First-principles data

Crystal	Space group	Functional	Calculated band-gap energy [eV]
CuPt3Ni12	P4/mmm, no. 123	r2SCAN	0.00